Simulation summary

compound	case	theory	remark	result
gas-phase reaction BEt3 + H2S → BEt2(SH) + C2H6	-	r2SCAN-D4//PBE0-D3(BJ)	not checked against measurements; the barrier from the reactants' complex may be much higher	enthalpy of activation at 298 K (one step, relative to separated reactants) 62.9 kJ/mol
the gas-phase reaction In(NEt2)3 → In(NHEt)(NEt2)2 + C2H4	-	ωB97M(2)//PBE0-D3(BJ)	not checked against measurements	single-step enthalpy barrier at 298 K 255.7 kJ/mol
gas-phase reaction AlH(CH3)Br → Al(CH3) + HBr	-	RPBE//PBE0-D3(BJ)	the same calculation in ωB97M-V missed its lab check on main-group barriers; the saddle lies below the separated products	single-step activation enthalpy at 298 K 232.1 kJ/mol
gas-phase reaction HfCpCl3 + Si(CH3)(OSiH3)3 → Hf(CH3)CpCl2 + SiCl(OSiH3)3	second reactant: a molecular model of a methyl; surface modeled: a low-k organosilicate	ωB97M-V//ωB97X-D3(BJ)	not checked against measurements; another of the model's groups binds in the highest saddle, which may lie too low	enthalpy of activation at 298 K (singlet pathway, from separated reactants) 145.3 kJ/mol
gas-phase ligand-exchange reaction TiI4 + SiH2Cl2 → TiHI3 + SiHCl2I	-	ωB97M-V//ωB97X-D3(BJ)	not checked against measurements	enthalpy of activation at 298 K (singlet pathway, from separated reactants) 111.9 kJ/mol
gas-phase reaction Al(CH3)3 + SiH(OSiH3)3 → AlH(CH3)2 + Si(CH3)(OSiH3)3	second reactant: a molecular model of a hydride; surface modeled: silica	PBE0-D3(BJ)//ωB97X-D3(BJ)	not checked against measurements	enthalpy of activation at 298 K (singlet pathway, from separated reactants) 59.4 kJ/mol
the gas-phase oxidative addition Ni(CO)3 + CH3CH2I → Ni(C2H5)I(CO)3	-	ωB97M-V//ωB97X-D3(BJ)	this method missed its lab check on activation energies; backside and radical paths weren't searched	enthalpy of activation at 298 K (singlet pathway, from separated reactants) 100.5 kJ/mol
gas-phase reaction Al(EtCp)I2 → AlHI2 + cyclo[C(CHCH3)CHCHCHCH]	-	r2SCAN+rVV10//PBE0-D3(BJ)	the same calculation in ωB97M-V missed its lab check on main-group barriers; the saddle lies below the separated products; a bond opens before this saddle, over an unknown barrier	single-step activation enthalpy at 298 K 165.0 kJ/mol